DFT results

rearranged form of amorphous Al2O3 with OH, after adsorbing 0.9 HCl per nm², reaction HCl(g) → HCl(surface, split or whole), 1.11 nm² cell | HSE06//r2SCAN+rVV10 (remark: not checked against measurements; a rebuilt layer, which a real surface needn't reach; one patch of a glass that a learned potential made) | average ΔE of reaction over the coverage range from zero to the present coverage -1.02 eV
reconstructed clean β-Si3N4(0001) surface after replacement of 2.7 N atoms per nm² with 3 Cl each, reaction N(surface) + 3/2 Cl2(g) → 3 Cl(surface) + 1/2 N2(g), 1.50 nm² surface cell | HSE06//r2SCAN+rVV10 (remark: not checked against measurements; a rebuilt layer, which a real surface needn't reach; its edge-sharing tetrahedra may be unusually reactive) | average ΔE of reaction over the coverage range from zero to the present coverage -6.77 eV
initially clean rutile TiO2(110) with 2.6 O atoms per nm² each replaced by 2 Br atoms, reaction O(surface) + 2 HBr(g) → 2 Br(surface) + H2O(g), 1.15 nm² surface cell | HSE06//r2SCAN+rVV10 (remark: not checked against measurements; a rebuilt layer, which a real surface needn't reach; sensitive to the slab's thickness) | average ΔE of reaction over the coverage range from zero to the present coverage -0.62 eV | avg. reaction energy, initial coverage 1.7 nm⁻², final coverage as stated -0.13 eV
Si(110), each top Si atom capped by one H, after adsorption of 9.6 H nm⁻², reaction H(g) → H(surface), 1.25 nm² surface cell | rev-vdW-DF2//r2SCAN+rVV10 (remark: r2SCAN+rVV10 missed its lab check on metals; a rebuilt layer, which a real surface needn't reach) | average ΔE of reaction over the coverage range from zero to the present coverage -2.33 eV